Calculated properties

Within r²SCAN, Ba<sub>2</sub>AlInO<sub>5</sub> (barium aluminum indium oxide) (Fmm2, no. 42) is found to have a highest zone-centre vibration of the computed cell of 815.8 cm⁻¹.

AlGa<sub>7</sub>N<sub>8</sub> (aluminum gallium nitride) (P3m1, no. 156) was studied in GGA-PBEsol, where its highest zone-centre vibration of the computed cell equals 701.0 cm⁻¹ and its energy of mixing from AlN and GaN in the P63mc structure equals 1.987 meV/atom.

Within r²SCAN, aluminium monoxide (AlO) (I4/mmm, no. 139) is found to have a highest zone-centre vibration of the computed cell of 744.2 cm⁻¹.

Within MACE-MPA-0+D3(BJ) (machine-learned potential), KLiNb2O6 (R3) is found to have a highest zone-centre vibration of the computed cell of 880.0 cm⁻¹.